DFT results

crystal  symmetry  system  theory  result
TiAsPS₆  #146  -  optB88-vdW  maximum zone-centre vibrational frequency of the computational cell 511.7 cm^-1
Be₂Ge₂PBi₃  #5  -  r²SCAN  maximum zone-centre vibrational frequency of the computational cell 570.2 cm^-1
CdHgZn₂Te₄  #8  -  HSE  maximum zone-centre vibrational frequency of the computational cell 173.2 cm^-1; formation energy referenced to the Cm phases of HgZnTe₂ and CdZnTe₂ 0.539 meV per atom
NbPd₂Zn  #69  keeping the VPd₂Zn lattice  MACE-MPA-0 (machine-learned potential)  maximum zone-centre vibrational frequency of the computational cell 256.1 cm^-1
Al₈P₃As₄Sb  #6  -  HSE  maximum zone-centre vibrational frequency of the computational cell 450.1 cm^-1
Si3GeO8  P2  -  GGA-PBEsol  maximum zone-centre vibrational frequency of the computational cell 872.3 cm^-1; formation energy referenced to the Pbcn phases of GeO₂ and SiO₂ 12.77 meV per atom
NaLiClBr  #25  -  HSE  maximum zone-centre vibrational frequency of the computational cell 317.4 cm^-1; formation energy referenced to the P4̄m2 phases of Li₂ClBr and Na₂ClBr 11.53 meV per atom
Rb₂LuGaBr₅Cl  #1  -  GGA-PBEsol  maximum zone-centre vibrational frequency of the computational cell 234.5 cm^-1
GaAs  C2/m  -  GGA-PBEsol  maximum zone-centre vibrational frequency of the computational cell 271.6 cm^-1
BaSrLaTaO6  Cm  -  GGA-PBEsol  maximum zone-centre vibrational frequency of the computational cell 766.8 cm^-1
InAsO4  Cmmm  -  HISS  maximum zone-centre vibrational frequency of the computational cell 866.2 cm^-1
KRbMg₂Bi₂  #99  -  GGA-PBEsol  maximum zone-centre vibrational frequency of the computational cell 246.4 cm^-1; formation energy referenced to the P4/nmm phases of RbMgBi and KMgBi 1.864 meV per atom